Simulation summary

| formula | space group | functional | remark | result |
|---|---|---|---|---|
| Ni1 Ru1 Sb2 | P21/m, no. 11 | r2SCAN+rVV10 | - | formation energy -0.20 eV per atom |
| Hg1 S3 Zn2 | Imm2, no. 44 | r2SCAN+rVV10 | without LO-TO splitting | highest zone-center phonon 335 cm⁻¹ |
| Cu1 Hf1 Li1 S3 | Cmc21, no. 36 | r2SCAN | - | formation energy -1.36 eV per atom |
| Cl4 K1 Sc1 | Cmcm, no. 63 | r2SCAN | - | electronic permittivity 2.97 |
| Br2 La2 Si1 | C2/m, no. 12 | r2SCAN+rVV10 | - | highest plasma frequency 3.36 eV; ratio of the highest to the middle plasma frequency 5.2 |
| Hg3 O4 S1 | P2/c, no. 13 | r2SCAN+rVV10 | - | density 7.85 g/cm³; energy above competing phases 44 meV/atom; cohesive energy 2.99 eV/atom |
| As1 Ni1 P1 | Cc, no. 9 | HSE06, on the structure from r2SCAN+rVV10, of the electrons alone, at long wavelengths | - | birefringence in HSE06 0.198; refractive index in HSE06 4.041 |
| cubic double perovskite Ba2ZnWO6 | - | a calculation of effective masses (r2SCAN on HSE06's structure, without spin-orbit coupling) | - | mean hole mass 1.06 mₑ; density-of-states mass of the electrons 3.47 mₑ; electron mass in the lightest direction 1.58 mₑ; electron mass in the heaviest direction 1.58 mₑ; electrons' distance to the next band at their edge 1.00 eV; density-of-states mass of the holes 9.88 mₑ |